1. Hg2GePbP4 (I-4): DFT-r2SCAN volume 24.7 Å³ per atom